Crystal  Space group  Case  Method  Surface ionization energy [eV]
VTe  P4/nmm  (001) surface, ending in Te over 2 V, from the bulk band edges  HSE06  5.02
Tl2Fe3S4 (thallium iron sulfide)  Ibam  (101) face, terminated by S over S, from the bulk band edges  HSE06  5.17
tetragonal lanthanum iron arsenide oxide  -  (113) face, terminated by half a layer of Fe2As2 over La, 2 O, La, Fe2As2 and La, from the bulk band edges  HSE06  4.04